| formula | case | functional | remark | log10 Γ for the lowest-barrier hop of F to another site, Γ in s⁻¹, q = -1, 100 °C | log10 Γ for the lowest-barrier hop of F to another site, Γ in s⁻¹, q = -1, 250 °C | log10 Γ for the lowest-barrier hop of F to another site, Γ in s⁻¹, q = -1, 400 °C |
|---|---|---|---|---|---|---|
| F at an interstitial site in amorphous InGaZnO4 formed by cooling at 3 K/ps | mean over sites | HISS + transition-state theory with r²SCAN prefactors | a learned potential made the glass; not checked against measurements; a lower hop is often missed; one hop doesn't show how mobile it is | -0.5 | 3.3 | 5.5 |